{"formula": "CrAl4", "case": "thin film exposing the (101) face, ~12 Å slab cut parallel to {215} of the tetragonal parent structure, with Au occupying the outermost Al sites", "xc": "vdW-DF", "magnetic moment [μB per atom]": 0.4}
{"formula": "Fe6Co5Ni", "case": "thin film exposing the (10-10) face, slab thickness ca. 10 Å, Miller indices {211} in the underlying cubic lattice, Ru substitution at the outermost Fe positions", "xc": "HSE12s", "remark": "doubtful: the cells may differ in a second way, such as a distortion that only some of them made, so their differences needn't come from the stated change", "magnetic moment [μB per atom]": 2.4}
{"formula": "CrPt5 (110)", "sg": "P4/mmm", "case": "7.7 Å thick film", "xc": "r²SCAN+rVV10", "magnetic moment [μB per atom]": 0.5}
{"formula": "Fe5Pt3PdNi", "sg": "P4mm", "xc": "HSE06 hybrid DFT", "magnetic moment [μB per atom]": 1.8}